Within r²SCAN, monoclinic Li8Zr7N12 in C2/m, monoclinic is found to have a heat of formation of -1.46 eV atom⁻¹.
Within HSE06, KGaSe2 in I-4m2 is found to have a computed Eg (direct) of 2.21 eV.
Within r2SCAN+rVV10, Ba2HgSe2 in P42/mcm is found to have a magnetic moment per atom of 0.00 Bohr magnetons per atom.
Within r2SCAN+rVV10, C6H5O3N in P21 is found to have a bulk elastic modulus of 17 GPa.
Within r2SCAN+rVV10, CsY10O10 in I4/mmm is found to have a bulk elastic modulus of 45 GPa.
Within r2SCAN+U, rhombohedral Ni5O8 in R-3m, rhombohedral is found to have a heat of formation of -0.90 eV atom⁻¹.
The (0001) facet of rhombohedral Zr16Cd5Ga5N8 in R3m, rhombohedral was studied in r²SCAN, where its CO adsorption energy (r2SCAN) equals -0.34 eV.
Within G0W0 from r2SCAN (with r2SCAN's spin-orbit coupling added), orthorhombic CdHSF in Pmn21, orthorhombic is found to have a computed lowest direct G₀W₀ quasiparticle gap including SOC of 3.29 eV and a computed minimum direct gap minus fundamental gap from G0W0 with spin-orbit coupling of 0.00 eV.